According to DFT-r2SCAN, Ga7Te10 (R32) has a calculated minimum direct energy gap of 1.190 eV.
At the DFT-PBEsol level, cesium peroxide (Immm) (+3% axial strain along [001] at fixed cross-section) shows a calculated minimum direct energy gap of 1.757 eV.